Simulation summary

formula; symmetry; system; method; remark; calculated bandgap energy [eV]; expt.
Cs2HgSiSe4; I-42m; -; r2SCAN+SOC; -; 2.1; -
Rb₂NaAsBr₂Cl₄; I4/mmm; -; LDA; -; 2.7; -
NaBaHgAs; F4̄3m; -; HSE06; -; 1.2; -
LaAg2Ga2; I4/mmm; -; SOGGA11; -; 0.0; -
chalcopyrite CuGaS₂; I4̄2d; -3% uniaxial deformation along [110]; HSE06; -; 2.2; unstrained CuGaS2 (I-42d): band gap 2.46 eV (single crystal, 110 K, direct, A transition, E parallel c, stoichiometric yellow crystal, reflection)
InGaTe₂; I4/mcm; -1.5% strain along the [100] axis, no transverse cell relaxation; PBEsol; -; 0.0; -
Ba₂MgCdZn₂Se₆; C2/m; -; HSE06; -; 2.9; -
Sn₃GeSe₄; Pm; -2.25% strain along the [010] axis, no transverse cell relaxation; HSE06; -; 0.7; -
Cu₂CdSiTe₂S₂; Fmm2; -; r²SCAN; -; 0.7; -
Ga₄N₃As; Cm; -; HSE06; -; 0.0; -
CoCuPd₈; Cmmm; pressurized to 6 GPa; HSE06; -; 0.0; -
chalcopyrite CuAlS₂; -; +1% uniaxial deformation along [001]; HSE06; -; 3.2; unstrained CuAlS2 (chalcopyrite, I-42d): band gap 3.5 eV
TaNbAl₆; P4/mmm; -; MS2; -; 0.0; -
Al₂B₆N₅P₃; P3m1; (0001) plane strained biaxially by -4.5%, remaining dimensions unchanged; GFN1-xTB (tight binding); -; 0.0; -
Mg₂NF; I4₁/amd; under biaxial strain of +2% in the (110) plane; GW (G0W0 from PBEsol); -; 3.9; -
RuAl₅; P6̄2m; -; LDA (VWN); -; 0.0; -
LiGaSn; Fmmm; -; HSE06; -; 0.0; -
WSTe; P3̄m1; under biaxial strain of +2.4% in the (0001) plane; B1WC; -; 0.8; -
NiCN₂; R3̄m; under biaxial strain of -4.5% in the (0001) plane; LDA; -; 0.0; -
HgZnSe₂; Pna2₁; -; DD-RSH-CAM; -; 1.3; -
Ca₂GaNbO₆; I4/m; -; HSE06; -; 5.3; -
CoAu₂CuSn₂; Immm; +1.5% strain along the [100] axis, no transverse cell relaxation; PBEsol+DMFT; not the ground state; 0.0; -
AsPTe₃; Cm; -; HSE06+D3(BJ); -; 0.4; -
PdNO2F6; Cmmm; at 1.5 GPa; HSE06+D3(BJ); doubtful; 1.3; -
AgCuZnSiSe₄; I4̄; under biaxial strain of +0.5% in the (100) plane; HSE06; -; 1.4; -
AlBN2; Cm; -0.75% biaxial strain in the (001) plane; MS-B86bl; -; 3.3; -
Sc2InAl3N6; P3m1; on the lattice of Sc2GaAl3N6; DD-RSH-CAM; -; 2.9; -
W₆PtAg; Pm3̄; -; HSE06; -; 0.0; -
CaLaLiS3; C2/m; -; HSE06; -; 2.4; -
ZrSb2; P4/nmm; -; LDA; -; 0.0; -
InNiSn; F4̄3m; -; OFR2; -; 0.0; -
CsCl-type RhY; -; -; SCAN; -; 0.0; -